When B3N2As (space group P3m1) is calculated with AM05, the DOS within ~0.4 eV of E_F is 0.086 states/eV per atom.
When O-site Cl (ClO) (site 3 of 3) in La₂ZnTiO₆ (space group P2₁/c) (1 out of 24) is calculated with hybrid DFT (HSE06), the substitution energy E_sub is 3.97 eV.
When the (010) surface of Mn2Fe5 (space group P-1) (10.6 Å film) is calculated with DFT-PBEsol, the magnetization M is 2.09 μB per atom.
We ran DFT (LDA) on a (11-20)-oriented LaYGeSe surface (space group R3m) (film thickness 4.2 Å) and found that its valence band maximum below the vacuum level is 3.71 eV.